| Formula | Space group | System | Method | Remark | Result |
|---|---|---|---|---|---|
| amorphous InGaZnO4 of low density (5.24 g/cm³) | - | Zn atom (bonded to 4 O and 1 H; to 5 O without the defect; 2.17 Å from the defect) at an O vacancy holding one H (charge +1; as H on metal; the missing O was bonded to 2 In and 2 Zn; nearest metals In at 2.2 Å, Zn at 2.3 Å, Zn at 3.2 Å, In at 3.3 Å and Ga at 3.5 Å) | DFT (r2SCAN) | such values missed their lab check; a learned potential made the glass; includes a lasting rearrangement of the glass | ⁶⁷Zn quadrupolar coupling constant C_Q -38.2 MHz; electric field gradient asymmetry parameter 0.57 |
| layered hexagonal (held flat) AlN with Sc on 16.7% of the cation sites, with the dopants confined to every second basal plane | - | stress-free, Al40Sc8N48 cell | DFT (r2SCAN) | - | a 3.365 Å; unit-cell edge c 4.219 Å |
| Na on Ta's site in amorphous Ru37Ta37N26 | - | mean over sites | RPBE on r2SCAN geometries | not checked against measurements; a learned potential made the glass; only 2 sites gave a value | substitution energy relative to bulk Na and bulk Ta 2.14 eV |
| LuNi2Si2 | No. 139 | (111) top surface, current in that plane and perpendicular to [1-10], single crystal with fully diffuse surfaces | r2SCAN + a Boltzmann size-effect model | not checked against measurements; its bulk resistivity comes from a calculation that missed its lab check | film resistivity ρ at t = 5 nm, T = 295 K 18.9 micro-ohm cm; film resistivity ρ at t = 10 nm, T = 295 K 15.5 micro-ohm cm; film resistivity ρ at t = 20 nm, T = 295 K 13.7 micro-ohm cm |
| gas-phase oxidative addition Rh(EtCp)(CO) + NH3 → RhH(EtCp)(NH2)(CO) | - | - | ωB97M-V//ωB97X-D3(BJ) | this method missed its lab check on transition metals' reaction enthalpies | ΔH_rxn at 298 K -48.5 kJ/mol; reaction Gibbs free energy (T = 100 °C, p = 1 bar) 11.1 kJ/mol; reaction Gibbs free energy (T = 200 °C, p = 1 bar) 27.2 kJ/mol; reaction Gibbs free energy (T = 300 °C, p = 1 bar) 43.2 kJ/mol; reaction Gibbs free energy (T = 400 °C, p = 1 bar) 59.0 kJ/mol |
| gas-phase reaction Ta(tBu)Cl4 → TaHCl4 + Me2C=CH2 | - | - | transition-state theory on r2SCAN-D4//PBE0-D3(BJ) | not checked against measurements; the saddle lies below the separated products | common logarithm of the unimolecular rate coefficient in the high-pressure limit (s⁻¹), 200 °C 2.5; common logarithm of the unimolecular rate coefficient in the high-pressure limit (s⁻¹), 300 °C 4.3; common logarithm of the unimolecular rate coefficient in the high-pressure limit (s⁻¹), 400 °C 5.5 |
| Hf-alloyed CaTiO3 perovskite with 6 Hf on the Ti sublattice per 8 formula units | - | one quasi-random cell, stress-free | HSE06 on r2SCAN+rVV10 geometries | not checked against measurements | formation energy relative to 0.25 perovskite CaTiO3 + 0.75 perovskite CaHfO3 51.4 meV per formula unit |
| dissociation of SiHCl3* into SiHCl2* and Cl* on the Si-terminated TiSi(210) surface (lattice parameters b < c < a) | - | - | optB88-vdW//rev-vdW-DF2 | not checked against measurements | energy of reaction with all species adsorbed separately -0.73 eV |
| Hf(N(CH3)2)2(NH2) adsorbed on Hf/N-terminated HfN(100) | - | - | rev-vdW-DF2 | the program warned about an electronic state | net QTAIM charge on the adsorbate -0.48 e; ΔΦ (after minus before adsorption) at one adsorbate per 1.03 nm² -0.29 eV; harmonic ν_max of the adsorbate 3405 cm⁻¹ |
| first transition state in the aqueous cleavage of the Si-Si bond of Si(OH)-Si at a corner of a ten-atom cage cut from silicon and capped with H, as on a (111) face (a cluster model of silicon) by F⁻ | - | 3 further explicit waters, etchant at 1 mol/L, associative path; at this point: Si-F forms | B3LYP-D4/C-PCM | - | Si–Si distance to the leaving group 2.352 Å; magnitude of the imaginary wavenumber 121 cm⁻¹; r(Si–F, forming) 2.147 Å; angle between the forming bond and the leaving-group bond 86 deg |
| surface reaction Al(CH3)_ad → Al_ad + CH3_ad on Cu(111) | - | - | harmonic transition-state theory on r2SCAN+rVV10//rev-vdW-DF2 | the same calculation in rev-vdW-DF2 missed its lab check on barriers | lg(k_fwd/s⁻¹) at 200 °C -4.2; lg(k_fwd/s⁻¹) at 300 °C -1.3; lg(k_fwd/s⁻¹) at 400 °C 0.7; log10 of the backward rate constant in site⁻¹ s⁻¹ at 300 °C and unit coverages 9.2 |
| gaseous SiI⁻ | - | anion of: iodosilylidyne radical | ωB97M-V//ωB97X-D3(BJ) | - | spin multiplicity of the ground state 3 |
| Mo(110) with half a monolayer of O adsorbed at three-fold hollows in a (2×1) pattern | - | C atom (bonded to 2 C and N) of intact adsorbed aniline, coverage 0.89 per nm² | PBEsol ΔSCF on r2SCAN+rVV10 geometries | not checked against measurements | core-level C 1s binding-energy shift (relative to C bonded to N and 2 C in gaseous aniline, after adding the adsorbate-free surface's work function) -0.64 eV |
| TiNi2Cu | Pmmn | with the a axis shorter than b | PBEsol + Boltzmann transport | the same calculation in r2SCAN missed its lab check | a-axis phonon-limited resistivity at 373 K 13.4 micro-ohm cm; ρ_ph along the b axis at 373 K 15.7 micro-ohm cm; c-axis phonon-limited resistivity at 373 K 36.0 micro-ohm cm; ρ_ph,avg at 373 K (average over directions) 18.1 micro-ohm cm |
| gaseous VOBr2 | - | name: dibromooxovanadium | ωB97X-D3(BJ) | - | d(V–O) 1.540 Å; center-to-ligand V-Br separation 2.307 Å; Br–V–Br angle 125 deg; ∠Br–V–O 118 deg |
| otherwise hydrogen-terminated Si(110) surface | - | band of the symmetric Ge-H stretch of GeH3 bonded to Si (one mode per cell) at the reacting site before the step GeH3* → GeH* + H2(g) (at two bonded surface atoms (Si-GeH3 and Si-H)), 1.3 nm² cell | DFT (PBEsol) | not checked against measurements; rough, from few k-points | in-plane infrared intensity I_x + I_y per cell 0.4 km/mol |